First-principles data

an atom of arsenic in place of silicon at the coincidence boundary between Si-terminated (111) CoSi2 and N-terminated (0001) TaN of the WC structure type (most stable site, one solute atom per 0.86 nm², matched at 7:12 surface cells, rotated by 10.9°, TaN strained by -2.2% and -2.2%) was studied in DFT (r2SCAN) (remark: an idealized interface, with no sites tried inside the TaN; a lower structure may exist; the clean interface may be only metastable), where its nearest Co neighbour distance from the As solute equals 2.24 Å, its nearest Si neighbour distance from the As solute equals 2.59 Å, its nearest N neighbour distance from the As solute equals 3.01 Å, its As solute charge from Bader analysis equals -0.25 e and its Voronoi volume of the As solute equals 13.9 Å3.